Calculations on an O atom (bonded to 1 In, 1 Ga and 2 Zn at 1.91 to 2.15 Å) in low-density amorphous structure of InGaZnO4 at 5.53 grams per cubic centimetre (defect-free, quenched sample 5) with r²SCAN with semicore states (remark: such values missed their lab check; a learned potential made the glass) yield a ¹⁷O C_Q of 2.06 MHz.